First-principles data

DFT (LDA) run on ZrIr (space group #123) finished: Debye characteristic temperature from elastic data = 252.5 K
DFT (PBEsol) run on Sc2Zr3Co2 (space group #12) finished: Debye characteristic temperature from elastic data = 312.0 K
hybrid DFT (HSE06) run on TaAu (space group #123) finished: Debye characteristic temperature from elastic data = 278.9 K
DFT (PBEsol) run on Ag2AlGaO4 (space group #10) finished: Debye characteristic temperature from elastic data = 426.5 K
DFT (r2SCAN) run on Cs4HClBr2 (space group #10) finished: Debye characteristic temperature from elastic data = 120.1 K
DFT (PBEsol) run on CsKGe2H6 (space group #6), with the lattice vectors of RbKGe2H6 finished: Debye characteristic temperature from elastic data = 197.5 K
DFT (r2SCAN) run on Ba2LaBiO6 (space group #12) finished: Debye characteristic temperature from elastic data = 322.9 K
DFT (r2SCAN) run on In3GaAs2Sb2 (space group Pmm2) finished: Debye characteristic temperature from elastic data = 236.3 K
hybrid DFT (HSE06) run on TiRhCu2Ni2 (space group #44) finished: Debye characteristic temperature from elastic data = 418.2 K
PET-OMat-S (machine-learned potential) run on Ga4AlAsP4 (space group #44) finished: Debye characteristic temperature from elastic data = 410.8 K
GAM run on Ga2SbP (space group #26), with the lattice vectors of Ga2AsP finished: Debye characteristic temperature from elastic data = 325.8 K
DFT (r2SCAN) run on Mo2NbW5 (space group Cmmm) finished: Debye characteristic temperature from elastic data = 392.5 K
PET-MAD-S 1.6 (machine-learned potential) run on In4GaAlSb6 (space group #8) finished: Debye characteristic temperature from elastic data = 214.6 K
DFT (PBEsol) run on Al3Te2Se2 (space group #12) finished: Debye characteristic temperature from elastic data = 284.5 K
PET-OMat-S (machine-learned potential) run on Au2SnBi (space group #187) finished: Debye characteristic temperature from elastic data = 109.2 K
DFT (PBEsol) run on TiRuIr2 (space group P4/mmm) finished: Debye characteristic temperature from elastic data = 442.4 K
optB88-vdW run on KHBr2 (space group #140) finished: Debye characteristic temperature from elastic data = 186.1 K
SevenNet-l3i5 (machine-learned potential) run on AuInO2 (space group #166) finished: Debye characteristic temperature from elastic data = 247.3 K
DFT (r2SCAN) run on AgSbTe2 (space group #65), with the lattice vectors of AuSbTe2 finished: Debye characteristic temperature from elastic data = 183.0 K
DFT (PBEsol) run on FeCuO3 (space group #148) finished: Debye characteristic temperature from elastic data = 393.1 K
DFT (PBEsol) run on SrCd2Pt (space group #63) finished: Debye characteristic temperature from elastic data = 191.3 K
DFT (r2SCAN) run on Mg2SnS4 (space group #164) finished: Debye characteristic temperature from elastic data = 339.5 K
DFT (PBEsol) run on La2CdZnAs2O2 (space group #115) finished: Debye characteristic temperature from elastic data = 288.6 K
DFT (r2SCAN) run on Y2Au2ZnHg2 (space group P-1), P-1 order with 75% unlike pairs finished: Debye characteristic temperature from elastic data = 191.5 K
DFT (PBEsol) run on MgSb4 (space group #14) finished: Debye characteristic temperature from elastic data = 180.7 K
DFT (r2SCAN) run on Ti3VC3 (space group Cmcm) finished: Debye characteristic temperature from elastic data = 775.2 K
DFT (PBEsol) run on Ag2AlGaS4 (space group #121) finished: Debye characteristic temperature from elastic data = 272.7 K
hybrid DFT (HSE06) run on InGaAl5Sb7 (space group #160) finished: Debye characteristic temperature from elastic data = 277.9 K
DFT (PBEsol) run on LaRuPbSi (space group P21/m) finished: Debye characteristic temperature from elastic data = 278.7 K
DFT (r2SCAN) run on Ti5NbIr6 (space group #71), with the lattice vectors of Ti5NbCo6 finished: Debye characteristic temperature from elastic data = 453.3 K
PET-MAD-S 1.6 (machine-learned potential) run on InAl3P3Sb (space group #25) finished: Debye characteristic temperature from elastic data = 363.4 K
HISS run on Rb2NiCl5 (space group I4mm) finished: Debye characteristic temperature from elastic data = 156.8 K